BiTh$_{2}$N$_{2}$ (I4/mmm, No. 139), (103) facet; r²SCAN; E$_{surf}$: 0.90 J m-2
K3W2Co4As6 (I-4m2), (001) surface; r²SCAN; E$_{surf}$: 0.36 J m-2
CsK$_{2}$BN$_{2}$ (I4/mmm, No. 139), (101) facet; r²SCAN+rVV10; E$_{surf}$: 0.42 J m-2
TiNiSi-type LaPtSn, (100) facet; r²SCAN+rVV10; E$_{surf}$: 1.28 J m-2
LuMo$_{6}$Se$_{8}$ (R$\bar{3}$, No. 148), (10$\bar{1}$1) facet; r²SCAN; E$_{surf}$: 0.43 J m-2
RbSrPd4 (F-43m), (311) surface; r²SCAN; E$_{surf}$: 0.89 J m-2
LiBa$_{2}$Ir$_{3}$ (R$\bar{3}$m, No. 166), (0001) facet; PBE; E$_{surf}$: 0.48 J m-2
Ta$_{5}$Si$_{2}$Sb (I4/mcm, No. 140), (101) facet; r²SCAN+rVV10; E$_{surf}$: 2.57 J m-2
Li$_{3}$OI (Cmcm, No. 63), (010) facet; r²SCAN+D4; E$_{surf}$: 0.09 J m-2
LuRu (Pm-3m), (111) surface; PBE; E$_{surf}$: 1.77 J m-2
LaIr$_{2}$Sn$_{2}$ (P4/nmm, No. 129), (001) facet; PBE; E$_{surf}$: 1.18 J m-2
Ca3CrN3H (P63/m), (0001) surface, no spin; r²SCAN+rVV10 (remark: may be polar); E$_{surf}$: 1.09 J m-2
ScNbO$_{4}$ (P2$_{1}$/c, No. 14), (21$\bar{1}$) facet; r²SCAN; E$_{surf}$: 1.33 J m-2
BaMg$_{2}$P$_{2}$ (P$\bar{3}$m1, No. 164), (20$\bar{2}$1) facet; r²SCAN+rVV10; E$_{surf}$: 0.80 J m-2
OsPtSi (Pnma), (301) surface; r²SCAN; E$_{surf}$: 2.25 J m-2
BaUO$_{4}$ (P2$_{1}$/c, No. 14), (100) facet; r²SCAN+rVV10; E$_{surf}$: 0.88 J m-2
WTc$_{2}$Si (Fm$\bar{3}$m, No. 225), (211) facet; r²SCAN+rVV10; E$_{surf}$: 3.32 J m-2
ThTe$_{2}$ (P6$_{3}$/m, No. 176), (11$\bar{2}$0) facet; r²SCAN+rVV10; E$_{surf}$: 0.45 J m-2
BaAl$_{2}$Si$_{2}$ (I4/mmm, No. 139), (103) facet; r²SCAN; E$_{surf}$: 0.61 J m-2
HgZnO2 (R-3m), (11-20) surface; r²SCAN+rVV10; E$_{surf}$: 0.75 J m-2
BaCuAs (P6$_{3}$/mmc, No. 194), (10$\bar{1}$1) facet; PBE; E$_{surf}$: 0.60 J m-2
LuAuBi (F$\bar{4}$3m, No. 216), (331) facet; r²SCAN+rVV10; E$_{surf}$: 0.68 J m-2
AcRhSi3 (I4mm), (110) surface; r²SCAN; E$_{surf}$: 1.16 J m-2
MgSnI$_{4}$ (P$\bar{3}$m1, No. 164), (0001) facet, another cut; r²SCAN+rVV10; E$_{surf}$: 0.11 J m-2